Crystal & Symmetry & Case & Theory & Unit cell dimension a [Å] & Lattice parameter b [Å] & c-axis lattice parameter [Å] & Density [g/cm^3] & Mean NN distance [Å] & Shortest Hf–neighbor distance in the first coordination shell [Å] \\
\hline
Hf₃ZrSe₅Te₃ & No. 6 & -4.5% biaxial strain in the (001) plane & PBE+D3(BJ) & 6.232 & 3.619 & 12.90 & 8.015 & 2.685 & 2.611 \\